Simulation summary

## bulk SiGe (F-43m) in which 1.56% of the silicon sites are occupied by lead (impurity density 3.7×10²⁰ cm⁻³), periodically doped ordered alloy, neutral impurities, r2SCAN cell parameters from before doping, excluding SOC
LAK on r2SCAN geometries results
remark: not checked against measurements
conduction-band velocity normalised to the undoped value, after correction for supercell folding, at the energy to which one electron per dopant would fill the band: 1
Bloch spectral weight of the unfolded CB where E_F would lie if each dopant donated one electron: 97 %
proportion of conduction-band wavefunction weight on Pb sites at E_F assuming one electron per dopant: 1.0 %
CB weight on replaced host atom (undoped, at E_F for n = N_dopant): 0.7 %

## gaseous BH3(NMe3), name: trihydrido(trimethylamine)boron
binary-encounter-Bethe (BEB) theory on G0W0 levels//ωB97X-D3(BJ) results
remark: this method missed its lab check
maximum of the total ionization cross section σ_ion(E) for electron collisions: 14.6 Å²

## NiSi (Pnma), free-standing 1.28 nm thick (100) film, 20 atomic layers, both faces Si-terminated and cut 0.87 Å above the next Ni layer, with 5.4 N atoms/nm² adsorbed in an ordered layer on the top face, 300 K, current along [010]
RPBE on rescaled r2SCAN geometries results
remark: not checked against measurements; partly reconstructed from the ideal cut; functionals differ widely on its moments
Sharvin conductance per width G_Sh/W at a Fermi-level offset of -0.2 eV: 8.76 G₀/nm
Sharvin conductance per width G_Sh/W at a Fermi-level offset of -0.1 eV: 8.55 G₀/nm
Sharvin conductance per width G_Sh/W at a Fermi-level offset of +0.1 eV: 8.96 G₀/nm
Sharvin conductance per width G_Sh/W at a Fermi-level offset of +0.2 eV: 8.81 G₀/nm

## amorphous In-Ga-Zn-O (In:Ga:Zn = 4:1:1), O atom (bonded to 2 In, 1 Ga and 1 Zn; 3.70 Å from the defect) at an O vacancy holding one H (charge +1; as H on metal; the missing O was bonded to 2 In, 1 Ga and 1 Zn; nearest metals Ga at 1.6 Å, Zn at 2.1 Å, In at 2.4 Å, In at 2.5 Å and Ga at 3.2 Å)
HSE06 on r2SCAN geometries results
remark: such values missed their lab check; a learned potential made the glass
¹⁷O quadrupolar coupling constant C_Q: -1.71 MHz

## Ga2O3 (amorphous), Ga atom (bonded to 4 O; 3.28 Å from the defect) at an O vacancy holding one H (charge -1; as H on metal; the missing O was bonded to 3 Ga; nearest metals Ga at 1.5 Å, Ga at 1.8 Å, Ga at 2.2 Å, Ga at 3.3 Å and Ga at 3.4 Å)
r²SCAN results
remark: not checked against measurements; a learned potential made the glass; metals trap two of the electrons; without the cell's charged background, about 0.2 eV higher per unit of positive charge; with the core hole its sign may differ
initial-state gallium 1s core-electron binding energy minus its mean value in the film without defects: -0.15 eV
initial-state gallium 1s core-electron binding energy minus that of the same atom without the defect: 0.08 eV

## the reaction Al(N(CH3)2)(Me-amd)* → Al(Me-amd)* + N(CH3)2* on Al/Cu-terminated θ-CuAl2(101), Me-amd: N,N'-dimethylacetamidinate
rev-vdW-DF2 results
breaking Al-N bond distance at the TS: 3.16 angstrom
magnitude of the TS imaginary frequency with the slab atoms held fixed: 139 cm-1
net QTAIM charge on the adsorbate in the transition state: 0.17 e
E_ZPE(TS) − E_ZPE(IS): -0.05 eV

## 4H-SiC, Cl_C–Ti_Si pair, 4H polytype, charge +3, on the C site with 4 Si at 1.89 Å and the Si site with 4 C at 1.88 to 1.89 Å, atom: Cl with 3 Si at 2.29 to 2.30 Å and 1 Ti at 2.53 Å, part of the defect
r²SCAN results
net Bader charge on Cl in the ground state: -0.88 e

## surface reaction MoI4* + SiCl3* → MoI3* + SiCl3I* on an Mo/Si-terminated (110) slab of tetragonal MoSi2
RPBE//rev-vdW-DF2 results
ΔE‡ from the separately adsorbed reactants: 0.99 eV

## a-HfO2 on a-In3GaZn2O8, model's 2 O atoms bonded to three Hf and one In in the amorphous HfO2 in a stack
PBEsol on HSE06 geometries results
remark: atoms' shifts narrowly missed their lab check; one small model of the interface
⟨ΔE_B⟩ of O 1s (initial state, zero at the mean line inside the amorphous HfO2): 0.66 eV
lowest initial-state shift ΔE_B of the O 1s level relative to its mean in the interior of the amorphous HfO2: 0.59 eV
maximum initial-state O 1s binding energy minus the corresponding average inside the amorphous HfO2: 0.74 eV

## gaseous LuF2, name: lutetium difluoride
G0W0@ωB97X-D3(BJ)//ωB97X-D3(BJ) results
remark: not checked against measurements
E_B of occupied level 7 (numbered from the HOMO, degenerate levels grouped): 33.3 eV
E_B of occupied level 8 (numbered from the HOMO, degenerate levels grouped): 34.4 eV
E_B of occupied level 9 (numbered from the HOMO, degenerate levels grouped): 37.4 eV
E_B of occupied level 10 (numbered from the HOMO, degenerate levels grouped): 38.2 eV

## Gd-doped polar orthorhombic Hf0.75Zr0.25O2 (Pca2₁) with Gd on 6.25% of cation sites and charge-compensating vacancies on 1.56% of O sites, no applied stress, one quasirandom Hf23Zr7Gd2O63 supercell, single-domain homogeneous reversal, Pbcm-mediated, O crossing from one side of the cation planes to the other
r2SCAN+rVV10 results
remark: 4f levels left out
V‡ per cation site: 33.02 Å³
computed bandgap (at the transition state): 3.82 eV

## antipolar orthorhombic (Pbca) Hf0.5Zr0.5O2 with N on 3.12% of the anion sites and F on 3.12% of the anion sites, zero pressure, one Hf16Zr16O60N2F2 SQS
r2SCAN+rVV10 results
remark: not checked against measurements
short lattice constant of the pseudocubic cell: 5.022 angstrom
intermediate pseudocubic lattice parameter: 5.083 angstrom
largest of the three pseudocubic cell lengths: 5.240 angstrom